Computed values

DFT (r2SCAN) predicts that orthorhombic Ba₂RhPdIn₆ (space group Immm, orthorhombic) has a reflectance (λ = 450 nm) of 57 %, a reflectance (λ = 550 nm) of 61 %, a reflectance (λ = 633 nm) of 63 % and a reflectance (λ = 650 nm) of 62 %.
DFT (r2SCAN) gives BaSeO4 (space group P21/c) a minimum Se–O interatomic distance of 1.64 angstrom and a minimum Ba–O interatomic distance of 2.72 angstrom.
DFT (r2SCAN) gives tetragonal Ti₂NiPdCu₂Ga₂ (space group P4̄m2, tetragonal) a density of states at the Fermi level of 0.40 per eV per atom.
DFT (r2SCAN) predicts that orthorhombic Li₂PdO₂ (space group Immm, orthorhombic) has a hole mass along the a-axis of 1.4 m_0, a hole effective mass along [001] of 2.6 m_0 and an effective mass of holes in the b direction of 8.5 m_0.
DFT (r2SCAN) predicts that hexagonal Mg₄Pt₂AlSi (space group P6̄m2, hexagonal) has a Pt 5d partial density of states at the Fermi level per eV per Pt atom of 0.10, an Al 3p partial density of states at the Fermi level per eV per Al atom of 0.33 and a Si 3p partial density of states at the Fermi level per eV per Si atom of 0.27.
DFT (r2SCAN) predicts that orthorhombic Y₂Cu₅Ga₃ (space group Ibam, orthorhombic) has a volume per atom of 16.6 Å^3/atom.
r2SCAN+rVV10 predicts that monoclinic BaRhAuBi₂ (space group P2₁/m, monoclinic) has an average Bader charge of Ba of 1.29 e, an average Bader charge of Rh of -0.75 e, an average Bader charge of Au of -0.65 e and an average Bader charge of Bi of 0.06 e.
DFT (r2SCAN) predicts that tetragonal lanthanum niobate (space group I4₁/amd, tetragonal) has a formation energy from the elements of -3.35 eV per atom.